DFT results

* TcFe5 (P-3m1): r2SCAN calculated density 8.54 g/cm3, signed distance to the hull of all other phases (positive above) 56 meV/atom, cohesive energy (E<sub>coh</sub>) 4.87 eV/atom, DOS(E<sub>F</sub>) 0.58 per eV per atom
* HfTiN (I41md): r2SCAN bulk modulus B 187 GPa
* WRe<sub>2</sub>B (Cmcm): r2SCAN net spin moment 0.0 μB/atom
* Ti(SeO<sub>3</sub>)<sub>2</sub> (P2<sub>1</sub>/c): HSE06 with spin-orbit coupling theoretical bandgap 4.0 eV